{"compound": "Ta(NMe2)5 adsorbed on Ru(0001), with a full layer of H in fcc hollows", "system": "molecularly adsorbed at 0.99 per nm²", "method": "r²SCAN+rVV10", "remark": "at best metastable, as a reacted form is lower in r2SCAN+rVV10", "net Bader charge on the adsorbate [e]": 0.10, "work function change on adsorption [eV]": -0.99}
{"compound": "CH3CH2CHC adsorbed on the Mo (110) facet", "method": "rev-vdW-DF2", "remark": "some starts fell apart, so it may be short-lived", "net Bader charge on the adsorbate [e]": -1.09, "work function change on adsorption (one adsorbate per 1.12 nm²) [eV]": -0.40, "highest harmonic wavenumber of the adsorbate [cm-1]": 3011}